First-principles data

## α-cristobalite SiO2(101) with a single-silanol density of 4.9 nm⁻², band of the Hf-O stretch of OH bonded to Hf (mixed with the motion of the slab's own bonds; the higher in wavenumber of 2 such; one mode per cell) at the reacting site before the step O-Hf(C5H5)(OH)2* + H2O → O-Hf(OH)3* + CpH (earlier: HfCp(NMe2)3 binds at O-H and loses NMe2 as HNMe2, then H2O replaces the grafted group's NMe2 with OH, releasing HNMe2 (twice)), slab model with a cell area of 1.6 nm²
rev-vdW-DF2 results
mean length of the stretching bonds: 1.949 Å